Computed values

non-crystalline InGaZnO₄, In atom (with a share of the trapped electrons; neighbours O at 2.17, 2.20, 2.22 and 2.25 Å; nearest metal In at 2.84 Å; 2.03 Å from the defect) at an O vacancy (charge 0; the missing O was bonded to 2 In, 1 Ga and 1 Zn; nearest metals In at 2.0 Å, In at 2.1 Å, Ga at 2.4 Å, Zn at 2.4 Å and In at 3.2 Å) by LAK on r2SCAN geometries (remark: such values missed their lab check, which had only other elements; a learned potential made the glass; the sign means little, as η is near 1) => ¹¹⁵In nuclear quadrupole coupling constant (C_Q) -211 MHz, asymmetry parameter η of the electric field gradient tensor 0.93